{"formula": "Nb5Fe", "sg": "P4/mmm, #123", "case": "-0.8% biaxial strain in the (001) plane", "xc": "DFT-LDA", "electronic density of states near the Fermi level (within about 0.2 eV) [states/eV per atom]": 0.948, "spin polarization near the Fermi level [%]": 2.91, "maximum spin magnetic moment on a single atom [μB]": 0.462, "strain energy per atom [meV atom⁻¹]": 2.119, "mean in-plane stress σ_∥ (positive = tensile) [GPa]": -2.678}
{"formula": "W2IrCo", "sg": "I4/mmm, #139", "xc": "r2SCAN meta-GGA", "electronic density of states near the Fermi level (within about 0.2 eV) [states/eV per atom]": 0.449, "mean magnitude of the group velocity on the Fermi surface [10⁵ m/s]": 6.828, "polarization-averaged intraband plasma energy [eV]": 6.715, "free-carrier plasma energy in the ab plane [eV]": 6.990, "free-carrier plasma energy in the c direction [eV]": 6.128, "orientationally averaged ρλ figure of merit [10⁻¹⁶ Ω m²]": 8.267}
{"formula": "LaFe2Ge2", "sg": "I4/mmm, #139", "case": "+1.6% uniaxial strain along [100]", "xc": "r2SCAN meta-GGA", "electronic density of states near the Fermi level (within about 0.2 eV) [states/eV per atom]": 0.658, "strain energy per atom [meV atom⁻¹]": 2.302, "uniaxial tensile stress (negative in compression) [GPa]": 2.779}
{"formula": "RuRh2Al3", "sg": "P4/mmm, #123", "case": "on the lattice of RuCo2Al3", "xc": "r²SCAN+rVV10+SOC", "electronic density of states near the Fermi level (within about 0.2 eV) [states/eV per atom]": 0.222}
{"formula": "Zr4NiSn", "sg": "I422, #97", "case": "on the lattice of Zr4NiGe", "xc": "r2SCAN meta-GGA", "electronic density of states near the Fermi level (within about 0.2 eV) [states/eV per atom]": 1.042, "polarization-averaged intraband plasma energy [eV]": 2.786, "free-carrier plasma energy in the ab plane [eV]": 2.595, "free-carrier plasma energy in the c direction [eV]": 3.134, "orientationally averaged ρλ figure of merit [10⁻¹⁶ Ω m²]": 17.35, "bulk resistivity × MFP, basal plane [10⁻¹⁶ Ω m²]": 18.81}
{"formula": "Ag3Cu", "sg": "I4/mmm", "case": "on the lattice of Pd3Cu", "xc": "MGGAC", "electronic density of states near the Fermi level (within about 0.2 eV) [states/eV per atom]": 0.248, "mean magnitude of the group velocity on the Fermi surface [10⁵ m/s]": 13.53}
{"formula": "RhIn2", "sg": "Fm-3m, #225", "xc": "WC", "electronic density of states near the Fermi level (within about 0.2 eV) [states/eV per atom]": 0.518, "mean magnitude of the group velocity on the Fermi surface [10⁵ m/s]": 8.436}
{"formula": "HfZr3Au2", "sg": "P4mm, #99", "xc": "vdW-DF3-opt1", "electronic density of states near the Fermi level (within about 0.2 eV) [states/eV per atom]": 0.498}
{"formula": "Mo2WB6", "sg": "R-3m, #166", "xc": "rMS-RPBEl", "electronic density of states near the Fermi level (within about 0.2 eV) [states/eV per atom]": 0.356}
{"formula": "W2MoGeC4", "sg": "P3m1, #156", "case": "-1% biaxial strain in the (11-20) plane", "xc": "r2SCAN meta-GGA", "electronic density of states near the Fermi level (within about 0.2 eV) [states/eV per atom]": 0.491, "strain energy per atom [meV atom⁻¹]": 2.698, "mean in-plane stress σ_∥ (positive = tensile) [GPa]": -3.602}
{"formula": "AgAl4", "sg": "R-3m, #166", "case": "+1% uniaxial strain along [11-20]", "xc": "HSEsol", "remark": "doubtful", "electronic density of states near the Fermi level (within about 0.2 eV) [states/eV per atom]": 0.262}
{"formula": "MoV2TaC4", "sg": "R3m, #160", "xc": "SOGGA11", "electronic density of states near the Fermi level (within about 0.2 eV) [states/eV per atom]": 0.472}
{"formula": "Pd8TeS", "sg": "P-4", "xc": "DFT (PBEsol)", "electronic density of states near the Fermi level (within about 0.2 eV) [states/eV per atom]": 0.465}
{"formula": "CaZnAl", "sg": "C2/m", "xc": "DFT-LDA", "electronic density of states near the Fermi level (within about 0.2 eV) [states/eV per atom]": 0.482}
{"formula": "Ta2Ti2GeSi", "sg": "P4mm", "case": "on the lattice of Ta2V2GeSi", "xc": "AM05", "electronic density of states near the Fermi level (within about 0.2 eV) [states/eV per atom]": 0.562}
{"formula": "Rh2Co3Ni", "sg": "C2/m, #12", "case": "+1% uniaxial strain along [001]", "xc": "r2SCAN meta-GGA", "electronic density of states near the Fermi level (within about 0.2 eV) [states/eV per atom]": 0.851, "spin polarization near the Fermi level [%]": -58.38, "maximum spin magnetic moment on a single atom [μB]": 2.090, "strain energy per atom [meV atom⁻¹]": 0.630, "uniaxial tensile stress (negative in compression) [GPa]": 1.785}
{"formula": "WAl3", "sg": "Pmm2, #25", "xc": "HSE06 hybrid DFT", "electronic density of states near the Fermi level (within about 0.2 eV) [states/eV per atom]": 0.252, "mean magnitude of the group velocity on the Fermi surface [10⁵ m/s]": 6.333}
{"formula": "PtRh3", "sg": "Cmmm", "xc": "r2SCAN meta-GGA", "electronic density of states near the Fermi level (within about 0.2 eV) [states/eV per atom]": 1.478, "mean magnitude of the group velocity on the Fermi surface [10⁵ m/s]": 4.140, "G_H [GPa]": 140.8, "VRH-averaged elastic modulus E [GPa]": 361.8, "Voigt-Reuss-Hill Poisson ratio ν_VRH": 0.285, "v_L (polycrystal) [km s⁻¹]": 5.629}
{"formula": "MgSc2Sn", "sg": "P4/mmm, #123", "xc": "DFT (PBEsol)", "electronic density of states near the Fermi level (within about 0.2 eV) [states/eV per atom]": 1.067, "mean magnitude of the group velocity on the Fermi surface [10⁵ m/s]": 2.639, "G_H [GPa]": 41.12, "VRH-averaged elastic modulus E [GPa]": 102.6, "elastic stiffness c11 [GPa]": 120.0, "elastic stiffness c12 [GPa]": 25.27}
{"formula": "LiRhGa2", "sg": "Fm-3m, #225", "xc": "SG4", "electronic density of states near the Fermi level (within about 0.2 eV) [states/eV per atom]": 0.369, "mean magnitude of the group velocity on the Fermi surface [10⁵ m/s]": 8.431, "polarization-averaged intraband plasma energy [eV]": 7.401, "orientationally averaged ρλ figure of merit [10⁻¹⁶ Ω m²]": 8.071}
{"formula": "IrPtCu2", "sg": "P4mm, #99", "xc": "DFT-LDA", "electronic density of states near the Fermi level (within about 0.2 eV) [states/eV per atom]": 0.950, "mean magnitude of the group velocity on the Fermi surface [10⁵ m/s]": 3.294}
{"formula": "NbMo4Si", "sg": "Amm2, #38", "case": "+2% uniaxial strain along [001]", "xc": "AM05", "electronic density of states near the Fermi level (within about 0.2 eV) [states/eV per atom]": 0.828}
{"formula": "TiVMoCu", "sg": "F-43m", "xc": "SCAN", "electronic density of states near the Fermi level (within about 0.2 eV) [states/eV per atom]": 1.127, "mean magnitude of the group velocity on the Fermi surface [10⁵ m/s]": 2.772}
{"formula": "ScAuAg2", "sg": "P4mm, #99", "xc": "DFT-LDA", "electronic density of states near the Fermi level (within about 0.2 eV) [states/eV per atom]": 0.429, "mean magnitude of the group velocity on the Fermi surface [10⁵ m/s]": 5.707}
{"formula": "Ge2SSe2Te", "sg": "P3m1, #156", "xc": "r2SCAN meta-GGA", "electronic density of states near the Fermi level (within about 0.2 eV) [states/eV per atom]": 0.398}
{"formula": "cobalt monoboride (CoB)", "sg": "P63/mmc, #194", "xc": "DFT-LDA", "electronic density of states near the Fermi level (within about 0.2 eV) [states/eV per atom]": 0.191, "mean magnitude of the group velocity on the Fermi surface [10⁵ m/s]": 5.443}
{"formula": "BaPd2Al3", "sg": "P6/mmm", "xc": "SCAN", "electronic density of states near the Fermi level (within about 0.2 eV) [states/eV per atom]": 0.679}
{"formula": "MgLaNi2Zn2", "sg": "P-3m1, #164", "xc": "r2SCAN meta-GGA", "electronic density of states near the Fermi level (within about 0.2 eV) [states/eV per atom]": 0.449}
{"formula": "Mo3Si4", "sg": "I4/mmm, #139", "xc": "WC", "electronic density of states near the Fermi level (within about 0.2 eV) [states/eV per atom]": 0.251}
{"formula": "Mg3Co2Ga", "sg": "P4/mmm", "xc": "HSE03", "remark": "doubtful: it relaxed to a cell whose proportions differ from the given one's by over 8%", "electronic density of states near the Fermi level (within about 0.2 eV) [states/eV per atom]": 0.333, "spin polarization near the Fermi level [%]": -5.18, "maximum spin magnetic moment on a single atom [μB]": 1.929}
{"formula": "LaZnSi", "sg": "P63/mmc", "xc": "HISS", "electronic density of states near the Fermi level (within about 0.2 eV) [states/eV per atom]": 0.529, "G_H [GPa]": 67.16, "VRH-averaged elastic modulus E [GPa]": 158.7, "elastic stiffness c11 [GPa]": 190.3, "elastic stiffness c12 [GPa]": 39.56, "elastic stiffness c13 [GPa]": 41.89}
{"formula": "RbPtF6", "sg": "R-3, #148", "case": "on the lattice of KPtF6", "xc": "optB88-vdW", "electronic density of states near the Fermi level (within about 0.2 eV) [states/eV per atom]": 1.239}